1. (110) face of bare tungsten, ordered monolayer of the phosphonic acid C10H6F17O3P (R-PO(OH)2 → RPO3H* + ½ H2, R = 1H,1H,2H,2H-perfluorodecyl), 1-molecule cell, 3.54 molecules/nm²: rev-vdW-DF2 (remark: not checked against measurements) average reaction energy per adsorbate (uncoated surface and gas as reference, negative = favourable) -3.21 eV, SAM formation energy per area vs the unfunctionalized surface and gas-phase precursor (favorable when negative) -11.4 eV/nm², work function of the bare surface 5.07 eV
2. a-In–Ga–Zn–O with cation ratio In:Ga:Zn = 4:2:3, Ga atom (bonded to 4 O; 2.31 Å from the defect) at interstitial H (charge -1; as a hydroxyl; nearest metals Ga at 2.3 Å, Zn at 2.5 Å, Zn at 2.5 Å, Zn at 2.5 Å and Ga at 2.6 Å): LAK on r²SCAN geometries (remark: such values missed their lab check; a learned potential made the glass; it may ionize in a larger cell; metals trap two of the electrons, and in HSE06 such forms are almost never as stable as charge +1) ⁷¹Ga C_Q 22.0 MHz
3. OH⁻-induced splitting of Ga(OH)2(H2O)-NH2 (GaN model cluster) at its Ga–N bond under aqueous conditions, hydrolytic pathway, 1 M etchant, 3 added explicit waters: LC-ωPBE-D3(BJ)/SMD//B3LYP-D4 (remark: this method missed its lab check; the metal has fewer neighbors than in many solids, so may react far more easily than its film; the metal may hold too few waters; ωB97M-V's barriers on metals are below measured ones) ΔG‡ at 25 °C (maximum rise in G from the reactants or any prior minimum) 10.8 kJ/mol, per-bond log10 TST rate (rate in s⁻¹) for 1 M etchant at T = 25 °C 10.9
4. Al on Cu's site in amorphous Cu50Ta50, mean over sites: r2SCAN (remark: this method missed its lab check; a learned potential made the glass; only 2 sites gave a value; sites were chosen for an easy hop of the host's atom) ΔQ relative to Cu self-diffusion (ΔEm − Eb, vacancy mechanism, Eb > 0 for attraction) -0.18 eV